| Formula | Space group | experiment | Method | Remark | Result |
|---|---|---|---|---|---|
| cubic TaC(100)/hexagonal BeO(11-20) interface | - | - | r²SCAN+rVV10 with HSE06 band edges | this method failed a lab check: a barrier's change between two metals on one substrate | n-type SBH 4.76 eV; p-type SBH 4.84 eV |
| Ta(110) on AlF3(11−20) (rhombohedral trifluoride structure) | - | - | r²SCAN+rVV10 | this method failed a lab check: a work of adhesion's change between two substrates | work of separation 0.740 J/m^2; work of adhesion (capped at twice the metal surface energy) 0.742 J/m^2; wetting angle 138 degrees |
| cubic HoRh(100)/monoclinic ZrO2(11-1) junction | - | - | r²SCAN+rVV10 | this method failed a lab check: work of separation | work of separation 1.98 J/m^2 |
| PbGeO3/NaSbO3 heterojunction, strained to LaAl0.5Ga0.5O3 (001) | - | - | a dielectric-dependent hybrid with spin–orbit coupling | this method failed a lab check: barrier for electrons | conduction-band edge of NaSbO3 above that of PbGeO3 1.14 eV |
| trigonal MgBr2(0001)/rhombohedral Bi2Te2Se(0001) interface | - | - | r²SCAN+rVV10 with HSE06 band edges | - | valence-band edge of MgBr2 above that of Bi2Te2Se -2.49 eV; conduction-band edge of MgBr2 above that of Bi2Te2Se 2.67 eV |
| Nb6AuIn | P4/mmm, No. 123 | - | DFT-r2SCAN | - | crystallographic density D_x 9.85 g/cm³; energy above the convex hull of competing phases 27 meV per atom; E_coh 5.64 eV/atom; DOS(E_F) 0.78 per eV per atom |
| 2H-copper gallium oxide | P63/mmc, No. 194 | CuGaO2 (R-3m): density 6.034 g/cm³ (X-ray) | r²SCAN+U | - | crystallographic density D_x 6.28 g/cm³; energy above the convex hull of competing phases -27 meV per atom |
| Ge/Si0.3125Ge0.6875 heterojunction, strained to Si (001) | - | - | HSE06 with spin–orbit coupling | - | conduction-band edge of Si0.3125Ge0.6875 above that of Ge -0.145 eV; valence-band edge of Ge above that of Si0.3125Ge0.6875 0.341 eV; calculated E_g(Ge) 0.455 eV; calculated E_g(Si0.3125Ge0.6875) 0.651 eV |